With ωB97X-D3(BJ), we obtain for the protolytic elimination of CH4 from Ga(CH3)3 + HCOOH to form Ga(HCOO)(CH3)2 in the gas phase a distance between the newly bonded Ga and O atoms in the first product of 2.05 Å, a first-product Mayer bond order for the newly created Ga–O bond of 0.98, a partial atomic charge (Hirshfeld) on Ga in product 1 of 0.54 e, a newly formed H–C bond distance in product 2 of 1.10 Å and a Mayer bond order of the second product's new hydrogen–carbon bond of 1.00.

Calculations on the intermediate in the aqueous cleavage of the Ga-O bond of Ga(OH)2(H2O)-OSn(OH)3 (a cluster model of an oxide of In, Ga, Zn or Sn, such as IGZO or ITO) by HCl (3 further explicit waters, etchant at 1 mol/L, its parts already together, a path on which the metal first binds the new group; at this point: with the bond whole and a new group other than water on the metal) with B3LYP-D4/C-PCM yield a Ga–O distance to the leaving group of 1.918 Å, a Ga-Cl bond length (entering group) of 2.193 Å and an angle between the newly bound group and the leaving group at the reaction center of 111 °.

Calculations on the intermediate in the aqueous cleavage of the Ga-O bond of Ga(OH)2(H2O)-OZn(OH)(H2O)2 (a cluster model of an oxide of In, Ga, Zn or Sn, such as IGZO or ITO) by HF (3 further explicit waters, etchant at 1 mol/L, a path on which the metal first binds the new group; at this point: with the bond whole and a new group other than water on the metal) with B3LYP-D4/C-PCM yield a Ga–O distance to the leaving group of 1.871 Å, a Ga-F bond length (entering group) of 1.827 Å and an angle between the newly bound group and the leaving group at the reaction center of 107 °.

With ωB97X-D3(BJ), we obtain for gaseous Ga(O)Me (name: methyloxogallium) a distance between Ga and O of 1.641 Å, a distance between Ga and C of 1.921 Å and a bond angle ∠(C–Ga–O) of 180 °.

With B3LYP-D4/C-PCM, we obtain for the second transition state in the aqueous cleavage of the Ga-O bond of Ga(OH)2(H2O)-OZn(OH)(H2O)2 (a cluster model of an oxide of In, Ga, Zn or Sn, such as IGZO or ITO) by H2O2 (keeping its O-O bond) (3 further explicit waters, etchant at 1 mol/L, a path on which the metal first binds the new group; at this point: Ga-O breaks) a Ga–O distance to the leaving group of 2.818 Å and an imag. freq. (abs. value) of 99 cm^-1.

Calculations on Ga(OH)F(H2O)-OGa(OH)2(H2O) in an aqueous medium (before any attack on the bond shown by the dash, its lowest tautomer has a proton moved) with B3LYP-D4/C-PCM yield a Ga–O distance to the leaving group of 1.920 Å.

With ωB97X-D3(BJ), we obtain for the protolytic elimination of HF from GaF3 + HCOOH to form Ga(HCOO)F2 in the gas phase a distance between the newly bonded Ga and O atoms in the first product of 1.98 Å, a first-product Mayer bond order for the newly created Ga–O bond of 1.19, a partial atomic charge (Hirshfeld) on Ga in product 1 of 0.72 e, a newly formed H–F bond distance in product 2 of 0.93 Å and a Mayer bond order of the second product's new hydrogen–fluorine bond of 0.97.

Calculations on the first transition state in the aqueous cleavage of the Ga-O bond of [Ga(OH)3-OSi(OH)3]⁻ (a cluster model of a silicate of Ga) by HF with H3O⁺ (3 further explicit waters, etchant at 1 mol/L, its parts already together, a path on which the metal first binds the new group; at this point: Ga-F forms) with B3LYP-D4/C-PCM yield a Ga–O distance to the leaving group of 1.835 Å, an imag. freq. (abs. value) of 101 cm^-1, a Ga-F distance (forming bond) of 2.735 Å and an angle between the forming bond and the leaving-group bond of 86 °.